Simulation summary

compound  case  method  remark  quadrupole coupling C_Q of ²H [MHz]  field-gradient asymmetry η
low-density a-InGaZnO4 (ρ = 4.75 g/cm³)  H atom (of a hydroxyl; nearest O at 0.963 and 3.31 Å; its O has Zn at 1.96 Å (which has 4 O), Zn at 2.02 Å (4 O), In at 2.52 Å (5 O)) at interstitial H (charge +1; as a hydroxyl; nearest metals Zn at 2.6 Å, Zn at 2.6 Å and In at 3.1 Å)  LAK on r2SCAN geometries  such values missed their lab check, which had only other elements; a learned potential made the glass  0.313  0.03